Simulation summary

- Ce₃Si₂B₁₂ (Cmmm, orthorhombic): DFT-r2SCAN total magnetic moment per atom 0.00 Bohr magnetons per atom
- Na₂RaSiO₄ (I4̄2m, tetragonal): DFT-r2SCAN mean atomic volume 14.7 Å³/atom
- Fr₂TiF₆ (Fm3̄m, cubic): DFT-HSE06 calculated band gap E_g 7.39 eV
- LiAuF₂ (R3̄m, rhombohedral): DFT-r2SCAN r2SCAN high-frequency relative permittivity 5.38